Simulation summary

Within r2SCAN+rVV10, tetragonal AgK$_{5}$O$_{2}$Se (P4/mmm, #123) is found to have a shear modulus μ of 12 GPa and a modulus of elasticity in tension of 32 GPa.

Ti4MnBi2 (I4/mcm) was studied in r2SCAN, where its formation energy from the elements equals -0.30 eV/atom.